Simulation summary

1. amorphous SiO2 with 4.1 OH/nm², reaction [C4H10O2Si]H* + Ru(EtCp)2 → [C4H10O2Si]Ru(EtCp)* + EtCpH (Ru(EtCp)2 = bis(ethylcyclopentadienyl)ruthenium) at a full inhibitor layer of butyltrihydroxysilane (bound by Si(nBu)(OH)3 + H* → SiC4H11O2* + H2O; 2.8 per nm²), less one molecule per cell,, surface cell area 1.45 nm², p = 10 Pa: transition-state theory on optB88-vdW//r2SCAN+rVV10 (remark: not checked against measurements; one patch of a glass that a learned potential made; the separated products may be too high; the slab has a lower form; with estimated vibrations) log10(k_des/s⁻¹) of the gaseous product at 250 °C 4.3
2. amorphous Si3N4 with 4.3 NH2 and 4.3 NH per nm², reaction N-H* + Ru(EtCp)2 → N-Ru(EtCp)* + EtCpH (Ru(EtCp)2 = bis(ethylcyclopentadienyl)ruthenium) at a full inhibitor layer of pinacolborane (bound by HBpin + H* → BC6H12O2* + H2; 1.7 per nm²), 1.16 nm² cell, gas at 10 Pa: transition-state theory on r2SCAN+rVV10 (remark: not checked against measurements; its edge-sharing tetrahedra may be unusually reactive; one patch of a glass that a learned potential made; the slab has a lower form; with estimated vibrations) log10(k_des/s⁻¹) of the gaseous product at 250 °C 8.2, log10 of the reactive uptake coefficient at 250 °C -25.0
3. bare Ru(0001), reaction [C5H6O2]H* + Hf(OtBu)4 → [C5H6O2]Hf(OtBu)3* + tBuOH (Hf(OtBu)4 = tetrakis(tert-butoxo)hafnium) at a full inhibitor layer of acetylacetone (enol) (bound by Hacac → C5H7O2* + ½ H2; 2.5 per nm²), 1.57 nm² cell, gas at 10 Pa: transition-state theory on r2SCAN+rVV10 (remark: not checked against measurements; with estimated vibrations) log10(k_des/s⁻¹) of the gaseous product at 250 °C 7.6, log10 of the reactive uptake coefficient at 250 °C -7.5
4. Si(110):H with one Si–H bond per top-layer atom, reaction Si-H* + GeCl4 → Si-Cl* + GeHCl3, surface cell area 1.25 nm², p = 10 Pa: transition-state theory on HSE06-D3(BJ)//r2SCAN+rVV10 (remark: not checked against measurements) log10(k_des/s⁻¹) of the gaseous product at 250 °C 12.9
5. Ru(chd)(CO)2*-decorated amorphous HfO2 (6.7 OH per nm²), made by Ru(chd)(CO)3 → Ru(chd)(CO)2* + CO, reaction Ru(chd)(CO)2* + H2 → Ru(chd)(CO)2(H2) (which leaves the surface), surface cell area 1.19 nm², p = 10 Pa: transition-state theory on r2SCAN+rVV10 (remark: not checked against measurements; one patch of a glass that a learned potential made) log10(k_des/s⁻¹) of the gaseous product at 250 °C 9.9, log10 of the reactive uptake coefficient at 250 °C -6.1
6. amorphous Al2O3 with 7.2 OH/nm², reaction [C6H6N]* + Mo(PhEt)2 → [C6H6N]Mo(PhEt)* + PhEt (Mo(PhEt)2 = bis(ethylbenzene)molybdenum) at a full inhibitor layer of aniline (bound by aniline + OH* → C6H6N* + H2O; 4.5 per nm²), surface cell area 1.11 nm², p = 10 Pa: transition-state theory on optB88-vdW//r2SCAN+rVV10 (remark: not checked against measurements; one patch of a glass that a learned potential made; the slab has a lower form; with estimated vibrations) log10(k_des/s⁻¹) of the gaseous product at 250 °C 12.6
7. Ge(100)-(2×1), with one H on each dimer atom, reaction Ge-H* + Si2H6 → Ge-SiH2(SiH3)* + H2, 1.28 nm² cell, gas at 10 Pa: transition-state theory on rev-vdW-DF2//r2SCAN+rVV10 (remark: not checked against measurements; other bonds change too) log10(k_des/s⁻¹) of the gaseous product at 250 °C 12.9